Computed values

crystal; space group; method; mean Bader basin volume V_Bader of Rb [Å3]; mean Bader basin volume V_Bader of Sn [Å3]; mean Bader basin volume V_Bader of As [Å3]; mean Bader basin volume V_Bader of S [Å3]
Rb2SnAs2S6; P-3; r2SCAN+rVV10; 27.2; 15.0; 20.4; 30.1